First-principles data

substitutional aluminum at the Hf site in the 180° polarization domain wall lying on (100) in Pca2_1 Hf0.5Zr0.5O2 (with the tetragonal pattern reversed and the polar layers in register, cations ordered in planes that alternate along c, charge -1, defect at (0, 0, 0) of the non-polar parent's cell, one defect per 51 Å² of wall) was studied in r²SCAN+rVV10, where its shortest Al bond length at the most stable site at the domain wall equals 1.83 angstrom, its Al Bader charge at the energetically favoured wall site equals 2.59 e, its distance from Al to its nearest bonded neighbor in the preferred domain equals 1.89 angstrom and its Bader charge on Al in the energetically favored domain equals 2.59 e.